First-principles data

## Hf(MeCp)2Me(OMe) adsorbed on bare Ru(0001), coverage 0.63 per nm², intact
vdW-DF2 results
remark: partly dissociated, with a bond stretched by over 18%; at best metastable, as a reacted form is lower in r2SCAN+rVV10
shortest bond from adsorbate Hf to surface Ru: 2.81 Å